compound  case  method  remark  electron energy at the peak of the ionization cross section [eV]
gaseous InH(OH)2  name: hydridodihydroxoindium  binary-encounter-Bethe (BEB) theory on G0W0 levels//ωB97X-D3(BJ)  not checked against measurements  91
gaseous CF3SO3H  name: trifluoromethanesulfonic acid  binary-encounter-Bethe (BEB) theory on G0W0 levels//ωB97X-D3(BJ)  not checked against measurements  108
gaseous AlBrI  name: bromoiodoaluminium  binary-encounter-Bethe (BEB) theory on G0W0 levels//ωB97X-D3(BJ)  not checked against measurements  53
gaseous CH2NHMe  name: methylaminomethyl radical  binary-encounter-Bethe (BEB) theory on G0W0 levels//ωB97X-D3(BJ)  not checked against measurements  74
gaseous AlMe2(GeH3)  name: (germyl)dimethylaluminium  binary-encounter-Bethe (BEB) theory on G0W0 levels//ωB97X-D3(BJ)  not checked against measurements  60
gaseous GeMe3(OH)  name: hydroxytrimethylgermane  binary-encounter-Bethe (BEB) theory on G0W0 levels//ωB97X-D3(BJ)  not checked against measurements  73
gaseous GaH2(SMe)  name: dihydrido(methanethiolato)gallium  binary-encounter-Bethe (BEB) theory on G0W0 levels//ωB97X-D3(BJ)  not checked against measurements  66
gaseous SbCl2(NEtMe)  name: dichloro(ethylmethylamido)antimony  binary-encounter-Bethe (BEB) theory on Hartree-Fock orbitals with an ωB97M-V threshold  not checked against measurements  71
gaseous SeH(NEtMe)  name: (ethylmethylamido)hydridoselenium  binary-encounter-Bethe (BEB) theory on G0W0 levels//ωB97X-D3(BJ)  not checked against measurements  68
gaseous InMe2(nPr)  name: dimethyl(propyl)indium  binary-encounter-Bethe (BEB) theory on G0W0 levels//ωB97X-D3(BJ)  not checked against measurements  72
gaseous GeMe3(tBu)  name: (tert-butyl)trimethylgermane  binary-encounter-Bethe (BEB) theory on G0W0 levels//ωB97X-D3(BJ)  not checked against measurements  69
gaseous In(NHMe)  name: (methylamido)indium  binary-encounter-Bethe (BEB) theory on G0W0 levels//ωB97X-D3(BJ)  not checked against measurements  72
gaseous B(CH2SiMe3)Cl2  name: dichloro(trimethylsilylmethyl)borane  binary-encounter-Bethe (BEB) theory on G0W0 levels//ωB97X-D3(BJ)  not checked against measurements  69
gaseous Al(allyl)3  name: tris(allyl)aluminium  binary-encounter-Bethe (BEB) theory on G0W0 levels//ωB97X-D3(BJ)  not checked against measurements  68
gaseous GeHMe  name: hydrido(methyl)germanium  binary-encounter-Bethe (BEB) theory on G0W0 levels//ωB97X-D3(BJ)  not checked against measurements  58
gaseous GeMeI2  name: diiodo(methyl)germanium  binary-encounter-Bethe (BEB) theory on G0W0 levels//ωB97X-D3(BJ)  not checked against measurements  54
gaseous InH(OMe)  name: hydrido(methoxo)indium  binary-encounter-Bethe (BEB) theory on G0W0 levels//ωB97X-D3(BJ)  not checked against measurements  78
gaseous SnCl3  name: tin trichloride  binary-encounter-Bethe (BEB) theory on G0W0 levels//ωB97X-D3(BJ)  not checked against measurements  64
gaseous SiF2(NEt2)  name: (diethylamido)difluorosilicon  binary-encounter-Bethe (BEB) theory on G0W0 levels//ωB97X-D3(BJ)  not checked against measurements  82
gaseous C2F6  name: hexafluoroethane  binary-encounter-Bethe (BEB) theory on G0W0 levels//ωB97X-D3(BJ)  not checked against measurements  122
gaseous H2CS  name: thioformaldehyde  binary-encounter-Bethe (BEB) theory on G0W0 levels//ωB97X-D3(BJ)  not checked against measurements  64
gaseous Zn(EtCp)2  name: bis(ethylcyclopentadienyl)zinc  binary-encounter-Bethe (BEB) theory on G0W0 levels//ωB97X-D3(BJ)  not checked against measurements  74
gaseous GeMe3Cl  name: chlorotrimethylgermane  binary-encounter-Bethe (BEB) theory on G0W0 levels//ωB97X-D3(BJ)  not checked against measurements  68
gaseous PFCl  name: chlorofluorophosphorus  binary-encounter-Bethe (BEB) theory on G0W0 levels//ωB97X-D3(BJ)  not checked against measurements  76